CCSD(T)//ωB97X-D3(BJ) run on the gas-phase ligand exchange SiF4 + SiH(CH3)3 → SiHF3 + SiF(CH3)3 (remark: not checked against measurements) finished: ΔH‡(298 K) relative to separated reactants on the singlet surface = 158.5 kJ/mol